Simulation summary

At the HSE06 level, the point defect Cd(Ti) (3-fold site) in hexagonal Ti4AlN3 (space group P6_3/mmc) (Cd doping level: 12.5%) shows a calculated energy of the lowest unoccupied state relative to the highest occupied state of 0.059 eV.

At the optB86b-vdW+U level, monoclinic LaScNiS3 (space group P2_1/m) shows a calculated energy of the lowest unoccupied state relative to the highest occupied state of 0.000 eV.

At the HSE06 level, Cd substituting for Cu (site 1 of 2) in kesterite Cu2ZnSnSe4 (space group I-4) (1 in 8) shows a calculated energy of the lowest unoccupied state relative to the highest occupied state of 0.000 eV.

At the HISS level, the point defect Hf(Ta) in triclinic CuTa2O6 (space group P-1) (substitution level 1/8) (remark: not the ground state) shows a calculated energy of the lowest unoccupied state relative to the highest occupied state of 2.806 eV, a net spin magnetization integrated over the cell of 3 Bohr magnetons and a maximum site-projected spin moment of 0.805 Bohr magnetons.

According to PBEsol, F substituting for O in SrRuTeO6 (space group P312) (1 in 18) has a calculated energy of the lowest unoccupied state relative to the highest occupied state of 0.000 eV.

At the HSE06 level, a neutral Mg vacancy in MgAl2Se4 (space group P-42m) (28-atom cell) shows a calculated energy of the lowest unoccupied state relative to the highest occupied state of 1.398 eV, a net spin magnetization integrated over the cell of 2 Bohr magnetons and a maximum site-projected spin moment of 0.299 Bohr magnetons.

According to rVV10, W substituting for Sb in tetradymite-type Sb2SeTe2 (space group R-3m) (1 in 14) (remark: doubtful: the moment doesn't fit the electron count, so bands are partly filled on this k-mesh) has a calculated energy of the lowest unoccupied state relative to the highest occupied state of 0.000 eV.

According to PBE0, Ag substituting for Zn in ZnAu2F8 (space group P21/c) (1 in 4) has a calculated energy of the lowest unoccupied state relative to the highest occupied state of 3.022 eV, a net spin magnetization integrated over the cell of 1 Bohr magnetons and a maximum site-projected spin moment of 0.664 Bohr magnetons.

According to DSH, the point defect S(O) (next to 1 Se and 2 V) in triclinic H2VSeO5 (space group P-1) (substitution level 1/20) has a calculated energy of the lowest unoccupied state relative to the highest occupied state of 5.011 eV, a net spin magnetization integrated over the cell of 4 Bohr magnetons and a maximum site-projected spin moment of 0.905 Bohr magnetons.

At the HISS level, the point defect V(Mo)[0] (site 1 of 3) in monoclinic W2Mo3S6Se4 (space group Cm) (supercell of 30 atoms) shows a calculated energy of the lowest unoccupied state relative to the highest occupied state of 0.461 eV.

According to optB86b-vdW, the point defect Pb(In) (site 2 of 4) in triclinic In4Ga3P3Sb4 (space group P1) (substitution level 1/8) has a calculated energy of the lowest unoccupied state relative to the highest occupied state of 0.000 eV.

According to rVV10, the point defect V(In)[0] (site 2 of 4) in hexagonal In2SeS (space group P6_3mc) (supercell of 48 atoms) (remark: doubtful: the moment doesn't fit the electron count, so bands are partly filled on this k-mesh) has a calculated energy of the lowest unoccupied state relative to the highest occupied state of 0.000 eV.

According to LDA, CdI2-type SnSe2 has a calculated energy of the lowest unoccupied state relative to the highest occupied state of 0.113 eV.

According to HSE06, the point defect Sn(i)[0] in monoclinic CaSnO3 (space group P2_1/c) (supercell of 40 atoms) has a calculated energy of the lowest unoccupied state relative to the highest occupied state of 1.692 eV.

At the HSE06 level, a neutral Ni vacancy in Na2NiVF7 (space group Imma) (44-atom cell) (remark: not the ground state) shows a calculated energy of the lowest unoccupied state relative to the highest occupied state of 0.047 eV, a net spin magnetization integrated over the cell of 12 Bohr magnetons and a maximum site-projected spin moment of 1.794 Bohr magnetons.

According to BEEF-vdW, YFe4P10Se2 (space group P1) (far pair) has a calculated energy of the lowest unoccupied state relative to the highest occupied state of 0.000 eV.